[DFT-r2SCAN] antifluorite Rb2Te in Fm-3m: bulk elastic modulus = 12 GPa
[DFT-r2SCAN] Na2MnTiS4 in P2/m (remark: the magnetic order is undecided): net magnetization = 0.6 μB/atom